Crystal & Space group & System & Theory & Remark & Result \\
\hline
Ca2Cs2AsSb & P4mm & - & SevenNet-0 (machine-learned potential) & doubtful: it relaxed to a cell whose proportions differ from the given one's by over 8% & bulk modulus B 17 GPa \\
Ge2SnS2Te & P3m1 & - & DFT (LDA) & - & electron effective mass m* 0.30 m_0 \\
strontium nickelate (SrNiO3) & P63mc & -0.75% isotropic strain within the (11-20) plane & PET-OMat-S (machine-learned potential) & - & average volume per atom 12.2 Å³/atom \\
Zn4FeZr5 & P4/mmm & - & DFT (r2SCAN) & - & total magnetic moment per atom 0.05 μB per atom \\